DFT results

formula; space group; case; theory; remark; formation energy with Fermi level in mid gap [eV]
ordered Mg0.25Zn0.75S; I-42m, no. 121; Al-on-Mg substitution (Al_Mg), defect formation energy minimized over growth conditions; r2SCAN with HSE06 band edges; -; -0.47
sinoite (Si2ON2); -; Na-on-Si substitution (Na_Si), defect formation energy minimized over growth conditions; r2SCAN with HSE06 band edges; -; 6.96
SnPO3F; P2_1/c, no. 14; H in an interstitial position (H_i), defect formation energy minimized over growth conditions; r2SCAN+rVV10 with HSE06 band edges; -; 1.47
TiFeRhAl; F-43m, no. 216; B-on-Al substitution (B_Al), defect formation energy minimized over growth conditions; r2SCAN with HSE06 band edges; -; 3.17
CsAgHfTe3; P2_1/m, no. 11; Al-on-Hf substitution (Al_Hf), defect formation energy minimized over growth conditions; r2SCAN+rVV10 with HSE06 band edges; -; 0.54
YBiSe3; P2_1/m, no. 11; Se-on-Bi antisite defect (Se_Bi), defect formation energy minimized over growth conditions; r2SCAN+rVV10 with HSE06 band edges; -; 1.64
Ba5Sb4; Cmce, no. 64; C-on-Sb substitution (C_Sb), 8f site at (0, 0.11, 0.61), most favorable growth conditions for the defect; r2SCAN+rVV10 with HSE06 band edges; -; 3.86
MgAl2Se4; R-3m, no. 166; Se-on-Al antisite defect (Se_Al), defect formation energy minimized over growth conditions; r2SCAN+rVV10 with HSE06 band edges; further charges may be stable; 0.97
Na3As-type Li3P; -; Ge-on-P substitution (Ge_P), defect formation energy minimized over growth conditions; r2SCAN with HSE06 band edges; -; 0.85
alpha-V2O5; Pmmn; interstitial V, in the growth that favours it most; r2SCAN+rVV10 with HSE06 band edges; further charges may be stable; -0.39
Cu2CdSnSe3S; Cm, no. 8; Mg-on-Cu substitution (Mg_Cu), defect formation energy minimized over growth conditions; r2SCAN with HSE06 band edges; -; 0.40
wurtzite CdSe; P6_3mc, no. 186; F-on-Se substitution (F_Se), defect formation energy minimized over growth conditions; r2SCAN+rVV10 with HSE06 band edges; -; 0.67
BaSb2Se4; P2_1/c, no. 14; H in an interstitial position (H_i), defect formation energy minimized over growth conditions; r2SCAN+rVV10 with HSE06 band edges; -; 1.35
CsSb(PO4)2; P-3, no. 147; Tm-on-Sb substitution (Tm_Sb), defect formation energy minimized over growth conditions; r2SCAN with HSE06 band edges; further charges may be stable; 2.63
SrCa3O4; Pm-3m; Li on Ca's site, in the growth that favours it most; r2SCAN with HSE06 band edges; further charges may be stable; -0.19
NaLuS2; R-3m, no. 166; H in an interstitial position (H_i), defect formation energy minimized over growth conditions; r2SCAN with HSE06 band edges; -; 1.78